## amorphous Si44O66 cell representing SiOₓ at x = 1.5, reaction Si-Si + NH3 → Si-NH2 + H-Si of one molecule with one Si-Si bond, for cleavage of one 2.42 Å bond chosen for its low TS energy, with attack on Si bound to 2 O and 2 Si, the leaving-group Si joined to 2 O and 2 Si at 102°, 111° and 117° to the cleaved bond
r²SCAN+rVV10 results
remark: this method missed its lab check on reaction energies; the glass is a bond-switching model
reaction energy ΔE referenced to the isolated molecule and the bare glass, negative if favorable: -1.26 eV

## bare Ru(0001), reaction Hf(MeCp)2Me(OMe) → Hf(MeCp)2(OMe)* + Me* (Hf(MeCp)2Me(OMe) = methoxo(methyl)bis(methylcyclopentadienyl)hafnium) at a full inhibitor layer of ethanol (bound by EtOH → C2H5O* + ½ H2; 5.7 per nm²), 1.57 nm² cell
optB88-vdW//r²SCAN+rVV10 results
remark: not checked against measurements; a product has no bond to the surface, and might desorb; the inhibitors move aside, over an unknown barrier
reaction energy with the products still adsorbed, referenced to the separated reactants: 0.38 eV